DFT results

## NiPdO [P4/mmm]
r2SCAN meta-GGA results
total magnetic moment per atom: 0.00 μ_B/atom